First-principles data

1. Cu2ZnSiTe2Se2 (C2): HSE06 + SOC thermoelectric power of the undoped crystal at 600 K -556 μV/K, thermoelectric power of the undoped crystal at 900 K -351 μV/K
2. BiSc3S6 (P21/m): r²SCAN + SOC Seebeck coefficient along the most conductive principal axis at 900 K without doping 275 μV/K, thermopower S at 900 K (undoped, direction of second-highest electrical conductivity) 758 μV/K, undoped Seebeck coefficient along the third-best conducting direction at 900 K 645 μV/K
3. Ba3SnS5 (I4/mcm): r²SCAN and r²SCAN+rVV10 (remark: has imaginary modes) high-frequency dielectric constant ε∞ 5.14, index of refraction 2.27, birefringence magnitude 0.048, sub-bandgap reflectance 0.151, electronic polarizability 35.2 Å³ per formula unit, highest LO frequency of the IR-active modes 423 cm^-1
4. NaInSe2 (R-3m): r²SCAN root-mean-square displacement of sodium along the c axis at 298 K 0.136 angstrom, √⟨u_⊥c²⟩ of Na at 298 K 0.148 angstrom, root-mean-square displacement of indium along the c axis at 298 K 0.120 angstrom, √⟨u_⊥c²⟩ of In at 298 K 0.096 angstrom, root-mean-square displacement of selenium along the c axis at 298 K 0.103 angstrom, √⟨u_⊥c²⟩ of Se at 298 K 0.100 angstrom